DFT results

At the DFT-LDA level, Te₃Se₄ in C2/m, #12 shows a calculated electronic band gap of 0.0 eV.
According to r2SCAN meta-GGA, 2H-YCuO₂ in P6₃/mmc, #194 (under biaxial strain of -3% in the (0001) plane) has a calculated electronic band gap of 2.9 eV. As measured, unstrained YCuO2 (phase not stated) has an optical gap of 3.5 eV.
At the MS0 level, titanium mononitride in P6₃/mmc, #194 (under an applied pressure of 1.5 GPa) shows a calculated electronic band gap of 0.0 eV. In the lab, TiN (phase not stated) at ambient pressure shows a band gap of 0 eV (metallic, no gap).
At the HSE06+D3 level, C₁₄H₁₂Cl₆Si₂ in P1̄, #2 (under an applied pressure of 1.5 GPa) shows a calculated electronic band gap of 5.1 eV.